monoclinic TaSn3Zn4N8 (Cm, no. 8), wavelength: 633, thickness: 10 / r2SCAN / smallest eigenvalue of the plasma frequency tensor: 1.33 eV / middle principal plasma frequency normalised by the highest: 0.77 / optical transmission window width above the lowest-energy plasmon: 0.00 eV / reflectivity at 633 nm: 14 % / plasmonic FOM (−Re ε/Im ε) at 633 nm: 0.00 / CIELAB L*: 46
cubic Bi4BaK3O12 (Im-3m, no. 229) / r2SCAN+rVV10 / smallest eigenvalue of the plasma frequency tensor: 3.16 eV / middle principal plasma frequency normalised by the highest: 1 / flat-surface solar absorptance: 73 % / visible light transmission (VLT) at 200 nm film thickness: 9 % / plasmonic FOM (−Re ε/Im ε) at 555 nm: 0.00 / reflectivity at 555 nm: 11 %
cubic HgNa (Pm-3m, no. 221) / r2SCAN+rVV10 / smallest eigenvalue of the plasma frequency tensor: 7.44 eV / middle principal plasma frequency normalised by the highest: 1 / flat-surface solar absorptance: 14 % / visible light transmission (VLT) at 10 nm film thickness: 81 %
cubic In3GeO6 (Ia-3, no. 206) / r2SCAN+rVV10 / smallest eigenvalue of the plasma frequency tensor: 3.16 eV / middle principal plasma frequency normalised by the highest: 1 / flat-surface solar absorptance: 61 % / visible light transmission (VLT) at 10 nm film thickness: 95 % / plasmonic FOM (−Re ε/Im ε) at 633 nm: 0.00 / reflectivity at 633 nm: 2 %
Li4MgHf15N20 (P4/m) / r2SCAN / smallest eigenvalue of the plasma frequency tensor: 4.77 eV / middle principal plasma frequency normalised by the highest: 0.84 / flat-surface solar absorptance: 41 % / visible light transmission (VLT) at 200 nm film thickness: 27 % / plasmonic FOM (−Re ε/Im ε) at 555 nm: 0.00 / reflectivity at 555 nm: 4 %
monoclinic InCs6O3 (C2/m, no. 12), wavelength: 555, thickness: 200 / r2SCAN+rVV10 / smallest eigenvalue of the plasma frequency tensor: 1.58 eV / middle principal plasma frequency normalised by the highest: 0.90 / optical transmission window width above the lowest-energy plasmon: 2.50 eV / reflectivity at 555 nm: 2 % / plasmonic FOM (−Re ε/Im ε) at 555 nm: 0.00 / CIELAB L*: 21
Nd14Bi6O15 (Immm) / r2SCAN / smallest eigenvalue of the plasma frequency tensor: 0.14 eV / middle principal plasma frequency normalised by the highest: 0.08 / flat-surface solar absorptance: 54 % / visible light transmission (VLT) at 10 nm film thickness: 91 % / plasmonic FOM (−Re ε/Im ε) at 633 nm: 0.00 / reflectivity at 633 nm: 53 %
cubic Cu2LiSi (Fm-3m, no. 225) / r2SCAN / smallest eigenvalue of the plasma frequency tensor: 7.76 eV / middle principal plasma frequency normalised by the highest: 1 / flat-surface solar absorptance: 30 % / visible light transmission (VLT) at 10 nm film thickness: 72 % / plasmonic FOM (−Re ε/Im ε) at 633 nm: 1.72 / reflectivity at 633 nm: 65 %